First-principles data

pristine Ir(111), surface Ir atom (bonded to 9 Ir, and to Zr of the adsorbate; level with the adsorbate-free surface's top heavy atom; one of 2 alike) beside intact adsorbed Zr(NMe2)4, coverage 0.98 per nm² / RPBE ΔSCF on r2SCAN+rVV10 geometries (remark: its lab check passed, but had no case like this) / Fermi-referenced Ir 4f7/2 XPS binding energy calibrated to a single measured peak: 60.27 eV / E_B(Ir 4f7/2) − E_B(substrate Ir 4f7/2): -0.54 eV